Calculated properties

At the DFT-r2SCAN level, the (010) surface of SnSiO4 (space group Cmmm) (6.4 Å film) shows an E_surf of 1.22 J/m2.
At the MACE-MPA-0 (machine-learned potential) level, B11 CuTi(110) (6.6 Å film) shows an E_surf of 1.68 J/m2.
According to DFT-PBEsol, the (100) surface plane of zirconia (ZrO2) (space group Pca21) (10.5 Å film) has an E_surf of 1.40 J/m2. Experiment gives ZrO2 (amorphous) a mean surface energy of 0.5 J/m² (surface in air, drop solution calorimetry).
According to PET-OMAD-S+D3(BJ) (machine-learned potential), the (110) surface plane of niobium phosphide (NbP) (space group I41md) (4.7 Å film) has an E_surf of 3.06 J/m2.
According to DFT (LDA), the (001) surface plane of copper (Cu) (space group Fm-3m) (10.7 Å film) (remark: doubtful: it includes the strain energy of another functional's geometry) has an E_surf of 2.02 J/m2. Measurements on Cu (Fm-3m) find a mean surface energy of 1.72 J/m² (solid at melting point).
According to DFT (LDA), AlSc2(10-10) (space group P63/mmc) (16.8 Å film) (remark: doubtful: it includes the strain energy of another functional's geometry) has an E_surf of 1.73 J/m2.
According to DFT-PBEsol, As2BaNi2(001) (space group C2/m) (11.7 Å film) has an E_surf of 0.76 J/m2.
According to DFT-r2SCAN, the (11-20) surface of In5PAs4 (space group R3m) (8.6 Å film) has an E_surf of 0.58 J/m2.
At the MACE-MPA-0 (machine-learned potential) level, fcc cobalt(111) (18.3 Å film) shows an E_surf of 2.26 J/m2. As measured, Co (Fm-3m) has a mean surface energy of 1.95 J/m² (solid-vapour, near melting point).
According to DFT-PBE, tetragonal tungsten monoboride(110) (6.7 Å film) has an E_surf of 2.28 J/m2.
At the DFT-r2SCAN level, O3-type sodium chromium disulfide(11-20) (7.1 Å film) shows an E_surf of 0.92 J/m2.
According to DFT-PBE, AuGeSc(11-20) (space group P63mc) (8.7 Å film) has an E_surf of 1.24 J/m2.